{"compound": "Si", "system": "interstitial niobium, spin-1/2 defect with charge 0 in a roughly C_3v configuration", "method": "PBEsol on HSE06 geometries", "remark": "sensitive to the k-mesh", "total niobium spin population [electrons]": 0.21, "total silicon spin population [electrons]": 0.79}